Simulation summary

Q: What does vdW-DF2 give for Ba2Na2SeSF2 in #74 (remark: doubtful: it includes the strain energy of another functional's geometry)?
A: The BaNaSeF–BaNaSF mixing energy (P4/nmm endmembers as reference) is 3.332 meV atom⁻¹.